r2SCAN ΔSCF gives an In atom (with a share of the trapped electrons; neighbours O at 2.13, 2.16, 2.20 and 2.32 Å; nearest metal Ga at 3.11 Å; 1.41 Å from the defect) at an O vacancy (charge 0; the missing O was bonded to 3 In and 1 Zn; nearest metals In at 1.4 Å, In at 2.0 Å, In at 2.7 Å, Zn at 2.7 Å and Ga at 3.1 Å) in melt-quenched amorphous InGaZnO₄ (quench rate 3 K/ps) (remark: not checked against measurements; a learned potential made the glass; it may ionize in a larger cell) a ΔE_B(In 3d) with respect to the pristine-film In average of -0.81 eV.